r2SCAN molecular dynamics predicts that the recoil ejection of Cl from the surface of Cl-passivated 2×1 Ge(100) surface with each dimer atom capped by a single Cl (recoil of the topmost Cl atom (1 Cl-Ge bond to the surface) at 25° to the outward normal, random open azimuth, 1.28 nm² supercell at 0 K) (remark: this method missed its lab check on differences between elements' cohesive energies; from the kinematics of one elastic head-on hit from behind, so not a sputtering threshold) has a kinematic minimum of the He ion energy for producing the threshold recoil of 12.3 eV, a kinematic minimum of the Ne ion energy for producing the threshold recoil of 4.83 eV, a kinematic minimum of the Ar ion energy for producing the threshold recoil of 4.49 eV, a kinematic minimum of the Kr ion energy for producing the threshold recoil of 5.35 eV, a kinematic minimum of the Xe ion energy for producing the threshold recoil of 6.68 eV and an electron energy E<sub>e</sub> required to produce the threshold recoil in a head-on elastic collision of 67.7 keV.
PBEsol on HSE06 geometries gives the Rh<sub>Mg</sub> defect in cubic magnesia (space group Fm-3m) (charge +2, spin 1/2, about D4h symmetry, nucleus: O with 6 Mg at 2.09 to 2.13 Å, 3.62 Å from the atom with the most spin, mean of 8 alike) a ¹⁷O isotropic hyperfine coupling constant of -0.71 MHz, an axial component of the ¹⁷O hyperfine tensor, (A∥ − A<sub>iso</sub>)/2 of -1.13 MHz, an e²qQ/h for ¹⁷O of -0.18 MHz and an atomic spin population (Voronoi partitioning) of 0.006 electrons.
LDA on rescaled PBEsol geometries predicts that the open step along [1-100] on the (0001) surface of Ti (space group P63/mmc) (unreconstructed, one layer high, from the vicinal (11-27) surface with terraces 5.1 Å wide, mean of two alternating steps) (remark: the same calculation in r2SCAN+rVV10 missed its lab check) has a ledge formation energy per edge repeat unit of 577 meV and a step line energy of 116.3 meV/Å.
a mean-field microkinetic model on RPBE//rev-vdW-DF2 (worse than guessing on published processes) predicts that thermal ALD of Ti5Si3 on Si/Ti-terminated Ti5Si3(0001) from Ti(N(CH3)2)4, then SiH4 (doses: 10 Pa for 2 s then 100 Pa for 10 s, with 5 s purges) (remark: this model missed its lab check; the model has no sink for the precursor's carbon, so any that stays limits growth; no growth of Ti5Si3; that may be false, as this functional puts deposition too far uphill; not yet steady) has a net Si growth per cycle at 200 °C of 0.075 atoms/nm² and a net Ti growth per cycle at 200 °C of 0.00 atoms/nm².
transition-state theory on PBEsol with r2SCAN+rVV10's prefactor predicts that a single In atom adsorbed at the B step edge (triangular microfacet) of Cu(111) (remark: the same calculation in r2SCAN+rVV10 missed its lab check on barriers) has a hop frequency per pathway for crossing the descending step at 25 °C of 5e+06 s⁻¹, a hop frequency per pathway for crossing the descending step at 100 °C of 5.6e+07 s⁻¹, a hop frequency per pathway for crossing the descending step at 250 °C of 9e+08 s⁻¹ and a hop frequency per pathway for crossing the descending step at 400 °C of 4.1e+09 s⁻¹.
RPBE//rev-vdW-DF2 predicts that SiI2 adsorbed on Ni-terminated δ-Ni2Si(100) (axes b < a < c) precovered with 13.4 Si per nm² (1.05 nm² cell) (remark: the same calculation in rev-vdW-DF2 missed its lab check on clean surfaces; the surface itself rearranges; a bond is so stretched that an adsorbate may be little more than its pieces; the clean surface was searched harder than the layer) has a coverage-induced change in adsorption energy from the clean surface (positive if weaker) of 0.98 eV.
r2SCAN meta-GGA gives an O atom (bonded to 4 In; 3.17 Å from the defect) at an O vacancy (charge 0; the missing O was bonded to 2 In and 2 Zn; nearest metals In at 1.7 Å, Zn at 1.7 Å, In at 2.4 Å, Zn at 2.7 Å and Zn at 3.1 Å) in amorphous phase of In-Ga-Zn-O with 5:1:6 cation stoichiometry (remark: not checked against measurements; a learned potential made the glass; with the core hole its sign may differ) an O 1s binding energy shift in the initial-state approximation, relative to the O mean in the pristine film of -0.07 eV and an initial-state contribution to the O 1s binding energy shift, referenced to the same atom with no defect present of -0.23 eV.
r2SCAN ΔSCF gives the Ti<sub>Hf</sub>-Y<sub>Hf</sub> complex in monoclinic hafnium dioxide (space group P2<sub>1</sub>/c) (charge -1, atom: Y with 7 O at 2.16 to 2.35 Å, part of the defect) (remark: such values missed their lab check, which had only other elements) a ΔE<sub>B</sub>(Y 3d) relative to Y_Hf (q = -1) of 0.19 eV, an initial-state contribution to the Y 3d core-level shift relative to substitutional Y on the Hf site in charge state -1 of 0.21 eV and an Y 3d XPS shift due to final-state effects (referenced to yttrium substituting for hafnium in the -1 charge state) of -0.02 eV.
HSE06 + transition-state theory with a kT/h prefactor gives an O vacancy close to the o-Hf<sub>0.5</sub>Zr<sub>0.5</sub>O<sub>2</sub>(100)/a-Al<sub>2</sub>O<sub>3</sub> heterointerface (2.1 Å into the orthorhombic Hf0.5Zr0.5O2 from interface 1, total charge +1, reaction: H in the O vacancy → the vacancy + H on a nearby anion) (remark: one path at one site in one model; not checked against measurements) a log10 of the ZPE-corrected forward rate constant in s⁻¹ at 125 °C of -24.9 and a log10 of the ZPE-corrected forward rate constant in s⁻¹ at 400 °C of -9.2.
rev-vdW-DF2//r2SCAN+rVV10 predicts that the reaction SiH(NMe2)3 → SiH(NMe2)2* + NMe2* (dissociative adsorption) on bare Si(100)-p(2×2) with buckled dimers (1.18 nm² supercell) (remark: r2SCAN+rVV10 missed its lab check on barriers) has an energy barrier relative to the adsorbed reactants of 0.46 eV and an E<sub>TS</sub> relative to the separated reactants of -1.58 eV.
HSE06 on r2SCAN+rVV10 geometries predicts that a free-standing (0001) film of 4 cation layers cut from hexagonal (P-3m1) La2O3 (indexed on a 3.9 × 3.9 × 6.1 Å cell, 2×2 cell, with 1 × (O replaced by 2 F) on each face per 53 Å² cell) (remark: not checked against measurements; it may have no barrier to the lower form; only metastable; the k-mesh can miss a band edge) has a bulk-referenced EA on the higher-vacuum-level side of the slab of 0.99 eV and a bulk-referenced electron affinity (lower-vacuum-level side) of 0.91 eV.
optB88-vdW//rev-vdW-DF2 gives BH<sub>3</sub>* + Cl* → BH<sub>2</sub>* + HCl* on Mo(321) predosed to 7.2 Cl per nm² (surface cell area 1.11 nm²) (remark: not checked against measurements; the layer rearranges into a higher form than its reference, and a lower one may exist) a reaction energy relative to isolated adsorbed species, without coadsorbate interactions of 1.47 eV.
DD-PBE0 on HSE06 geometries gives the S<sub>C</sub>-Si<sub>C</sub> complex in cubic diamond (carbon) (charge -1, spin 1/2, about Cs symmetry, nucleus: C with 4 C at 1.51 to 1.55 Å, 5.3 Å from the atom with the most spin, mean of 2 alike) an isotropic ¹³C hyperfine coupling constant of 21.4 MHz, a dipolar part of the ¹³C hyperfine interaction, (A∥ − A<sub>iso</sub>)/2 of 1.02 MHz and an atomic spin population (Voronoi partitioning) of 0.011 electrons.
HSE06 ΔSCF on r2SCAN geometries predicts that Hf on Zr's site next to Sc on Zr's site in monoclinic ZrO2 (space group P21/c) (charge -1, atom: Hf with 7 O at 2.06 to 2.26 Å, part of the defect) (remark: such values missed their lab check, which had only other elements; the frozen core may make Hf's shifts 10 to 20% too large) has a ΔE<sub>B</sub>(Hf 4f) relative to Hf_Zr (q = 0) of -0.19 eV.
HSE06 hybrid DFT gives a near-interface V_Ga at SiO<sub>2</sub>/GaN(1-100) (interface 2, 6.2 Å into GaN, 4×N coordination) (remark: one site in one model; the defect moves or rebonds away from this site; a broken-symmetry spin state; this method missed its lab check) an effective Hubbard correlation energy U of the defect at charge +2 of 0.51 eV and an effective Hubbard correlation energy U of the defect at charge +1 of -0.41 eV.
GGA-PBEsol gives Ga substituting for Al at the Σ7 (321)[-111] symmetric tilt grain boundary in fcc Al (0.30 nm² of boundary per Ga atom, tensile test along the boundary normal at T = 0 K, in-plane lattice constants held fixed, 52-site bicrystal, shortest in-plane dimension 4.9 Å, boundary separation 14 Å) (remark: not checked against measurements) a last normal stress before it first gives way of 8.2 GPa.
HSE06 hybrid DFT predicts that V_O in a-In-Ti-O (In:Ti = 5:1) (averaged over 7 sites having 3 In about the O site, Fermi energy at the conduction band edge, with respect to ½O<sub>2</sub>) (remark: a learned potential made the glass; not checked against measurements; single trapped electrons weren't searched, and may be lower in hybrids) has an energy of formation for charge state +2 of 2.85 eV.
r2SCAN meta-GGA gives an O atom (bonded to 3 Ga; 2.72 Å from the defect) at an O vacancy holding one H (charge +1; as H on metal; the missing O was bonded to 3 Ga; nearest metals Ga at 1.8 Å, Ga at 1.9 Å, Ga at 2.2 Å, Ga at 3.6 Å and Ga at 3.8 Å) in a-InGaO (In:Ga = 1:5) (remark: such values missed their lab check; a learned potential made the glass) a ¹⁷O quadrupole coupling C_Q (eQV_zz/h) of 4.71 MHz and an asymmetry η<sub>Q</sub> of the quadrupole coupling tensor of 0.87.
r2SCAN on r2SCAN+rVV10 geometries predicts that an O atom (in C10H10O3Sc; bonded to C and O; accepting an H bond from O; one of 2 alike) of the adsorbed product of the step O-Sc(C5H5)2* + O3 → O-Sc(C5H5)(C5H5O3)* (earlier: ScCp3 binds at O-H and loses Cp as CpH) on α-cristobalite SiO<sub>2</sub>(101) with 4.9 Q³ silanols/nm² (coverage = 0.61/nm2) (remark: the product may have lower forms) has a Bader atomic charge q(O) in the electronic ground state of -0.56 e and an initial-state ΔBE(O 1s) range across like atoms (max − min) of 0.15 eV.
r2SCAN+rVV10 gives Zr_1 on Ir(111) a closest Ir separation at the energetically most favourable adsorption site of 2.50 angstrom, an elevation above the unadsorbed surface's outermost atom at the energetically lowest site of 1.95 angstrom, a Bader charge at the most stable site of 1.48 e, a Hirshfeld spin moment (absolute value) of the adsorbed atom at its global-minimum adsorption site of 0.00 μ_B and a hcp-hollow energy minus fcc-hollow energy of -0.257 eV.
rev-vdW-DF2//r2SCAN+rVV10 predicts that trisilylamine adsorbed on a free monolayer of WSe2 (non-dissociative adsorption, θ = 0.66 nm⁻²) (remark: not checked against measurements) has an adsorption energy E<sub>ads</sub> (negative = exothermic) of -0.45 eV.
r2SCAN meta-GGA predicts that an O atom (bonded to 1 Ga and 2 Zn; to 1 Ga and 3 Zn without the defect; 3.25 Å from the defect) at two interstitial H from a split H2 (charge 0; as one H on metal and a hydroxyl; the metals nearest to either H are Zn at 1.7 Å, Zn at 1.8 Å, Ga at 2.3 Å, Zn at 2.5 Å and In at 2.7 Å) in amorphous In-Ga-Zn oxide (In:Ga:Zn = 1:3:6) (remark: not checked against measurements; a learned potential made the glass; with the core hole its sign may differ) has an O 1s binding energy shift in the initial-state approximation, relative to the O mean in the pristine film of 0.32 eV and an initial-state contribution to the O 1s binding energy shift, referenced to the same atom with no defect present of -0.14 eV.
RPBE on r2SCAN geometries gives the Cu<sub>Ru</sub> defect in cubic ruthenium monosilicide (space group Pm-3m) (remark: not checked against measurements) a dissolution energy of Cu with elemental bulk Cu and Ru as reference states of 2.43 eV.
LAK on r2SCAN geometries gives an O atom (bonded to 3 In; 2.44 Å from the defect) at interstitial H (charge -1; as a hydroxyl; nearest metals In at 2.6 Å, In at 2.6 Å, In at 2.8 Å, In at 2.9 Å and In at 3.3 Å) in amorphous In-Ga oxide (In:Ga = 2:1) (remark: such values missed their lab check; a learned potential made the glass; metals trap two of the electrons, and in HSE06 such forms are almost never as stable as charge +1) a ¹⁷O quadrupole coupling C_Q (eQV_zz/h) of 3.76 MHz.
r2SCAN+rVV10 predicts that the reaction O(surface) + 1/2 S2(g) → S(surface) + 1/2 O2(g) on initially bare α-Al2O3(0001), after replacing 7.3 O per nm² by S (1.37 nm² surface cell) (remark: not checked against measurements; a rebuilt layer, which a real surface needn't reach) has an average reaction energy from zero to this coverage of 2.36 eV.
ωB97M-V/SMD//B3LYP-D4 predicts that the aqueous reaction Si(NH<sub>2</sub>)<sub>2</sub>NH(SiH<sub>2</sub>NH)<sub>3</sub> (ring cluster model of silicon nitride) + H<sub>3</sub>O⁺ with acid hydrolysis of the Si–N bond at Si(NH<sub>2</sub>)<sub>2</sub>-NH (plus 3 explicit H2O, etchant conc. 1 M, proceeding associatively) (remark: this method missed its lab check; probably overstates the barrier, as another protonated group would leave first; ωB97M-V's Si-N barriers are far below those from measured etch rates) has an activation free energy at 25 °C (largest rise from the reactants or any earlier minimum, on or off the pathway) of 69.4 kJ/mol and a log10 of the reaction rate per bond in 1/s from the Eyring equation at 25 °C with 1 M etchant of 0.6.
rev-vdW-DF2 predicts that subsurface O_i in Pt(111) (oxygen overlayer of 14.8 atoms/nm² (7 per cell), most loosely bound atom at its most stable interstitial site within a depth of 2.15 Å, others left adsorbed) (remark: a host atom moved far off its site; metastable, as a structure with a displaced host atom lies lower) has a height of the oxygen atom over the uppermost atoms of the pristine surface of -0.51 angstrom, a shortest O–Pt distance of 1.96 angstrom, a shortest distance from this oxygen atom to another oxygen atom of the layer of 2.62 angstrom and a net Bader charge of O of -0.75 e.
r2SCAN + transition-state theory with a kT/h prefactor gives a Ga dangling bond (backed by three As) near the interface of Al2O3 on In0.5Ga0.5As(110) (0.8 Å into the In0.5Ga0.5As from interface 2, the lower (110) face of In0.5Ga0.5As against Al2O3, total charge 0, reaction: Ga-H → bare Ga + H in a nearby bond) (remark: one path at one site in one model; the bonds that change differ from those named; the products have a lower arrangement; not checked against measurements) a decadic logarithm of the ZPVE-corrected rate constant of the reverse reaction in s⁻¹ at 125 °C of 9.0 and a decadic logarithm of the ZPVE-corrected rate constant of the reverse reaction in s⁻¹ at 400 °C of 10.8.
ωB97X-D3(BJ) gives gaseous Al((CH3)3CNH)(CH3)Cl a dipole moment μ of 2.73 D.
HSE06 hybrid DFT gives Y on Ge's site next to Y on Ge's site in α-quartz GeO2 (space group P3121) (charge -1, spin 1/2, about C1 symmetry, nucleus: Y with 6 O at 2.10 to 2.91 Å, part of the defect, 6.58 Å from the atom with the most spin) (remark: this charge is never the stable one; the isotropic part lacks core polarization) a smallest-magnitude principal component of A(⁸⁹Y) of 0.01 MHz, a ⁸⁹Y hyperfine A-tensor eigenvalue of second-largest magnitude of 0.03 MHz and a largest-magnitude principal value of the ⁸⁹Y hyperfine tensor of 0.05 MHz.
r2SCAN ΔSCF gives an In atom (with a share of the trapped electrons; neighbours O at 2.16, 2.19 and 2.28 Å; nearest metal In at 2.95 Å; 2.47 Å from the defect) at interstitial H (charge -1; as a hydroxyl; nearest metals Zn at 2.4 Å, In at 2.5 Å, In at 2.5 Å, Ga at 2.7 Å and Ga at 2.7 Å) in amorphous phase of In-Ga-Zn-O with 2:3:1 cation stoichiometry (remark: not checked against measurements; a learned potential made the glass; metals trap two of the electrons, and in HSE06 such forms are almost never as stable as charge +1; without the cell's charged background, about 0.2 eV higher per unit of positive charge) an In 3d XPS binding energy shift vs. the mean over In atoms in the defect-free film of -0.38 eV.
PW6B95-D3(BJ)//ωB97X-D3(BJ) gives the reactant complex of the gas-phase abstraction Ni(tmeda)Cl2 + Cl → Ni(CH3N(CH3)CH2CHN(CH3)CH3)Cl2 + HCl (doublet; tmeda: tetramethylethylenediamine) (remark: not checked against measurements; spin-contaminated) an enthalpy relative to the separated reactants at 298 K of -96.2 kJ/mol.